Simulation summary

Formula	System	Method	Remark	Thermochemical threshold Eth(0 K) [eV]
gas-phase dissociative electron attachment e⁻ + AuMe → Au + CH3⁻	-	PBE0-D3(BJ)//ωB97X-D3(BJ)	not checked against measurements	2.64
reaction CrOF₃(g) + e⁻ → CrOF₂⁻(g) + F(g)	-	PBE0-D3(BJ)//ωB97X-D3(BJ)	not checked against measurements; the double hybrid and the other functionals disagree	1.07
gas-phase dissociative ionization e⁻ + YCl3(SMe2) → YCl3⁺ + Me2S + 2 e⁻	-	r²SCAN-D4//ωB97X-D3(BJ)	not checked against measurements	11.60
reaction Ru(CO)(N₂)(g) + e⁻ → Ru(N₂)⁻(g) + CO⁺(g) + e⁻	-	r²SCAN-D4//ωB97X-D3(BJ)	not checked against measurements	15.22
appearance of F⁺ from gaseous TeF₄ under electron impact (co-products: TeF₃ + 2 e⁻)	-	B2GP-PLYP-D3(BJ)//ωB97X-D3(BJ)	not checked against measurements	21.67
formation of the IrHF₂⁺/F⁻ ion pair in electron collisions with free IrHF₃ molecules	-	B2GP-PLYP-D3(BJ)//ωB97X-D3(BJ)	not checked against measurements	9.83
gas-phase dissociative ionization e⁻ + RhH(chd) → RhH⁺ + chd + 2 e⁻	chd: 1,3-cyclohexadiene	ωB97M-V//ωB97X-D3(BJ)	not checked against measurements; far from the other functionals	10.22
gas-phase dissociative electron attachment e⁻ + InMe2Et → InMeEt⁻ + CH3	-	B2GP-PLYP-D3(BJ)//ωB97X-D3(BJ)	not checked against measurements	1.36
fragmentation of gaseous SiF₃(OSiH₃) into SiF₃ and SiH₃O⁻ upon electron capture	-	r²SCAN-D4//ωB97X-D3(BJ)	not checked against measurements	2.77
the gas-phase ion-pair formation e⁻ + InBr2 → InBr⁺ + Br⁻ + e⁻	-	CCSD(T)//ωB97X-D3(BJ)	not checked against measurements	7.35
the gas-phase ion-pair formation e⁻ + HfF(OH)3 → Hf(OH)3⁺ + F⁻ + e⁻	-	B2GP-PLYP-D3(BJ)//ωB97X-D3(BJ)	not checked against measurements	9.98
gas-phase dissociative electron attachment e⁻ + Cu(acac)(N2) → Cu(N2)⁻ + acac	acac: acetylacetonato	r²SCAN-D4//ωB97X-D3(BJ)	not checked against measurements	3.36